Computed values

Q: What does DFT-r2SCAN give for YAgTe$_{2}$ (P$\bar{3}$m1, No. 164)?
A: The atomic volume is 28.9 Å^3/atom.

Task: estimate the MACE-MPA-0 (machine-learned potential) result for Co$_{3}$Fe$_{2}$Pt (P3m1, No. 156).
Answer: atomic volume 12.5 Å^3/atom